## Ti2Al (P63/mmc), neutral Ti-on-Al antisite, 36-atom cell
r2SCAN results
density of states within about 0.4 eV of the Fermi level: 0.987 states/eV per atom

## Y2SSeH2 (No. 164), (11-20) surface, 5.6 Å film
PBEsol results
theoretical band gap: 1.48 eV

## TbAgTe2 (P-421m), (001) surface, 9.4 Å film
PBEsol results
remark: not the ground state
electron affinity: 4.90 eV

## HfTiC2 (R3m)
BEEF-vdW results
density of states within about 0.4 eV of the Fermi level: 0.161 states/eV per atom

## Zn6TaTi2 (No. 191), Mg(Zn), 1 in 18
HSE06 results
substitution energy: 0.87 eV

## Ag4YLa5 (No. 123), (110) surface, 10.6 Å film
MS0 results
work function: 2.77 eV

## Pd2OCl2 (I41/amd), neutral Pd vacancy, 30-atom cell
mTASK results
net spin moment of the cell: 2.007 μB
largest spin moment on one atom: 0.354 μB

## In4Cu2Sr3 (No. 12), (110) surface, 8.6 Å film
r2SCAN results
mean distance to the nearest neighbour: 2.860 Å
distance between the film's outermost nuclei: 6.946 Å
shortest distance between two atoms: 2.664 Å

## Pt9Mg2Ca (No. 166)
PBEsol results
remark: doubtful: it relaxed to a cell whose proportions differ from the given one's by over 8%
density of states within about 0.4 eV of the Fermi level: 0.623 states/eV per atom

## 2H-molybdenum diselenide, Co(Mo), 1 in 8
r²SCAN+rVV10 results
net spin moment of the cell: 3 μB
largest spin moment on one atom: 1.847 μB

## ZnSr2O3 (No. 15), (001) surface, 11.8 Å film
PBEsol results
theoretical smallest direct gap: 2.248 eV

## D019 InTi3 (No. 194), Cu(In), 16.7% Cu
PBEsol results
density of states within about 0.4 eV of the Fermi level: 1.321 states/eV per atom

## A15 IrTi3
HSE12s results
density of states within about 0.4 eV of the Fermi level: 0.957 states/eV per atom

## BaRb2O2 (No. 12), Y(Ba), 1 in 7
HSE06 results
theoretical widest gap near the Fermi level: 0.451 eV
theoretical gap between filled and empty levels: 0.000 eV

## AgCuNiSn (P21/m)
r2SCAN results
density of states within about 0.4 eV of the Fermi level: 0.369 states/eV per atom

## germanium carbide (No. 10), ultrathin sheet, 3 layers
HSE06+D3(BJ) results
ionization potential: 4.71 eV

## Pd3Co5 (No. 139), neutral V(Co) (next to 8 Co and 4 Pd), 32-atom cell
r2SCAN results
density of states within about 0.4 eV of the Fermi level: 0.836 states/eV per atom
spin polarisation near the Fermi level: -68.59 %
net spin moment of the cell: 42.35 μB
largest spin moment on one atom: 2.186 μB

## Ta2PtS6 (No. 12), ultrathin sheet, 2 layers
rVV10 results
cleavage energy: 0.47 J/m²

## TiRu4Si2Ge (Pmmm)
PBEsol results
bulk modulus: 257 GPa

## HgCd2Te3 (No. 44), (010) surface, 20.7 Å film
r2SCAN results
ionization potential: 5.26 eV

## ZnPd9Ta2 (No. 123)
r2SCAN results
lattice constant a: 3.918 Å
lattice constant c: 11.73 Å

## SnPbTe2 (No. 160), neutral Sn(Pb), 28-atom cell
r2SCAN results
mean outward shift of the defect site's first shell of neighbours: -0.008 Å
largest shift of a host atom: 0.037 Å

## Co2BaF6 (No. 162), (11-20) surface, 5.3 Å film
HSE06 results
electron affinity: 2.23 eV

## CsNa2F3 (Immm), (010) surface, 4.6 Å film
WC results
remark: doubtful: it includes the strain energy of another functional's geometry
surface energy: 0.25 J/m²